Hf3GeCN (P-3m1) by HSE06 → formation energy per atom -1.2 eV atom⁻¹
BaAg2Al, (11-20) slab, thickness t ≈ 11 Å (ordered-cell indices) by r2SCAN → calculated Eg 0.0 eV